Simulation summary

Within HSE06, a (010)-oriented Ba2N2At surface (space group C2/c, monoclinic) (t_film = 8.8 Å) (remark: doubtful: it includes the strain energy of another functional's geometry) is found to have a surface energy of 0.29 J/m2. Mn2NiAl3 (space group P4/mmm, tetragonal) was studied in MACE-MPA-0 (machine-learned potential), where its formation energy equals -0.42 eV atom⁻¹. Within LDA, a neutral mercury vacancy (site 1 of 2) in Hg2Zn5S6Te (space group R3m, rhombohedral) (supercell size: 42 atoms, reference: pure elements) (remark: doubtful: it includes the strain energy of another functional's geometry) is found to have a formation energy E_f of 2.09 eV. Within PET-OMAD-S (machine-learned potential), a (100)-oriented PdAl3 surface (space group Pnma, orthorhombic) (t_film = 10.1 Å) (remark: doubtful: the cells may differ in a second way, such as a distortion that only some of them made, so their differences needn't come from the stated change) is found to have a surface energy of 1.44 J/m2. a (110)-oriented Mo5Pt4 surface (space group I4/mmm, tetragonal) (t_film = 17.7 Å) was studied in r2SCAN+SOC (remark: doubtful: it includes the strain energy of another functional's geometry), where its surface energy equals 2.31 J/m2. Within PBEsol, a neutral oxygen vacancy in Sc2Ti2Sn2O (space group I4/mmm, tetragonal) (supercell size: 35 atoms, reference: pure elements) is found to have a formation energy E_f of 5.62 eV. Within PBEsol, a scandium atom occupying a zirconium lattice site in ZrNb3O6 (space group R-3, rhombohedral) (site fraction 1/4) (remark: doubtful: the moment doesn't fit the electron count, so bands are partly filled on this k-mesh) is found to have a total magnetization of the cell of 0.710 Bohr magnetons and a maximum local spin moment of 0.049 Bohr magnetons. Within HSE06, a (010)-oriented ordered Mg0.25Zn0.75S surface (space group Cm, monoclinic) (t_film = 7.7 Å) is found to have a surface energy of 0.45 J/m2. Within r²SCAN, a gallium atom occupying a lithium lattice site in Li2BaMg2Si2 (space group R-3m, rhombohedral) (site fraction 1/14) is found to have an energy of substitution of 0.21 eV. Within HSE06, a (110)-cut slab of WIr2Ga (~10 Å thick, outermost Ga replaced by In) is found to have a theoretical energy band gap of 0.00 eV. Within r2SCAN+rVV10, a (100)-oriented FePt3Ga surface (space group C2/c, monoclinic) (t_film = 4.4 Å) is found to have a DOS within ~0.2 eV of E_F of 0.491 states/eV per atom, a spin polarisation in the vicinity of the Fermi level of -23.88 % and a maximum local spin moment of 3.549 Bohr magnetons. Within PBEsol, a (010)-oriented CoFe surface (space group Cmme, orthorhombic) (t_film = 7.9 Å) is found to have an avg. NN distance r_NN of 2.378 Å, a slab thickness d between the centres of the outermost atoms of 6.003 Å and a shortest interatomic distance of 2.351 Å.